First-principles data

With GGA-PBEsol, we obtain for orthorhombic Cs2Au2I5Br in Fmm2 an alloy formation enthalpy from the I4/mmm parent compounds CsAuBr3 and CsAuI3 of -0.246 meV/atom.